According to PBE+rVV10L, MnCo intermetallic (space group No. 123) has a net magnetic moment of 0.00 μB per atom.
According to DFT (LDA), h-BN (space group No. 194) (+1.5% biaxial strain in the (0001) plane) has a mean electron effective mass of 0.50 electron masses.
At the r2SCAN+D3(BJ) level, NaSn2As2 (sodium tin arsenide) (space group No. 166) (+0.5% biaxial strain in the (0001) plane) shows a density of states within about 0.2 eV of the Fermi level of 0.299 states/eV per atom.
At the DFT (LDA) level, Fe3NiB2 (iron nickel boride) (space group No. 42) (-1% uniaxial strain along [001]) shows a density of states within about 0.2 eV of the Fermi level of 0.835 states/eV per atom, a spin polarisation near the Fermi level of -21.19 % and a largest spin moment on one atom of 1.935 μB.